DFT results

1. hexagonal lanthanum sesquioxide, zirconium–hydrogen defect pair (Zr_La–Hᵢ), charge +1, spin 1/2, about C1 symmetry, nucleus: O with 1 Zr at 2.17 Å and 3 La at 2.48 to 2.57 Å, 2.52 Å from the atom with the most spin: DD-PBE0 on HSE06 geometries (remark: this charge is never the stable one) ¹⁷O Fermi contact term -10.4 MHz, ¹⁷O anisotropic HFCC A_aniso (A∥ = A_iso + 2A_aniso) -4.51 MHz, ¹⁷O quadrupole coupling constant -0.84 MHz, atomic spin population (Voronoi partitioning) 0.034 electrons
2. initially adsorbate-free W(110) slab with H added at an areal density of 1.2 nm⁻², recoil ejection of WH from the surface, kick along the outward normal to the group WH as a whole with ligands that it shared with its neighbours, which has 10 W-W and 2 H-W bonds to the surface and whose W lies 1.10 Å below the highest atom, 0.85 nm² cell at 0 K: r2SCAN meta-GGA (remark: this method missed its lab check on differences between elements' cohesive energies) ΔE for removal of neutral WH to infinity (all atoms frozen) 10.93 eV
3. titanium diboride (TiB₂) (No. 191), migration of the rhenium interstitial: r2SCAN meta-GGA Bader charge on Re at the saddle point -0.26 e, μ(Re) at the transition state 0 Bohr magnetons, saddle-point relaxation volume 25.3 Å³, nearest rhenium-titanium distance at the transition state 2.00 angstrom, nearest rhenium-boron distance at the transition state 2.10 angstrom
4. amorphous InGaO_x (In/Ga = 2/1), O atom (bonded to 4 In; to 4 In and 1 Ga without the defect; 2.70 Å from the defect) at an O vacancy holding one H (charge +1; as H on metal; the missing O was bonded to 1 In and 2 Ga; nearest metals Ga at 1.9 Å, Ga at 2.5 Å, In at 2.6 Å, In at 2.9 Å and Ga at 3.6 Å): HSE06 on r2SCAN geometries (remark: such values missed their lab check; a learned potential made the glass) electric quadrupole coupling constant C_Q of the O-17 nucleus 2.37 MHz